## F-43m YPtSb(110) on P42/mnm SnO2(100)
r²SCAN+rVV10 with HSE06 band edges results
valence-band offset (film minus the substrate): 3.43 eV
conduction-band offset (film minus the substrate): 1.22 eV

## monoclinic BaBiO3(10-1) on top of cubic InAs(110)
r²SCAN+rVV10 with HSE06 band edges results
valence-band offset (film minus the substrate): -0.471 eV
conduction-band offset (film minus the substrate): -0.173 eV